First-principles data

Compound	System	Theory	Remark	Result
gaseous CoOI	name: iodooxocobalt	G0W0@ωB97X-D3(BJ)//ωB97X-D3(BJ)	not checked against measurements	BE of occupied level 7 (levels counted from the highest, degeneracies grouped) 12.3 eV; BE of occupied level 8 (levels counted from the highest, degeneracies grouped) 12.5 eV; BE of occupied level 9 (levels counted from the highest, degeneracies grouped) 13.6 eV; BE of occupied level 10 (levels counted from the highest, degeneracies grouped) 14.2 eV; BE of occupied level 11 (levels counted from the highest, degeneracies grouped) 15.2 eV; BE of occupied level 12 (levels counted from the highest, degeneracies grouped) 15.7 eV
reaction Rh(cod)(Cp)* → Rh(cod)* + (Cp)* on Rh(111) precovered with 5.7 NH per nm²	1.57 nm² cell, cod: 1,5-cyclooctadiene	RPBE//rev-vdW-DF2	the barrier may be too high, as the path starts above the reactants' lowest state; a lower path may have been missed; the reactant is unbound in this method, so this means little	intrinsic activation energy of the surface step, from the adsorbed reactant 3.04 eV